DFT results

| Crystal | System | Functional | Remark | Free-surface segregation energy from a substitutional site in bulk Mo (negative if bound) (solute at its most stable site on either fracture surface) [eV] |
|---|---|---|---|---|
| P at the Σ11 (332)[1-10] symmetric tilt grain boundary in bcc Mo | one solute atom per 0.93 nm² | r²SCAN | not checked against measurements | -2.71 |